First-principles data

single Mo-for-W substitution in a freestanding 2H-WSe2 monolayer strained in plane to εxx = εyy = −2%; r²SCAN+rVV10; most stable charge with Fermi level in mid gap: 0.00 e